According to r2SCAN+rVV10, the etch step (*Ge)GeBr3 → *GeBr + GeBr2(g) (GeBr2 leaving; once the site has reacted with 2 HBr) on Ge(100)-(2×1), with one H on each dimer atom (1.28 nm² cell) (remark: the saddle covers only part of the step) has a Δμ⊥ per cell (initial surface → TS, outward positive) of -0.22 e Å and a Hirshfeld (stockholder) charge of the reacting bromine atom in the activated complex of -0.07 e.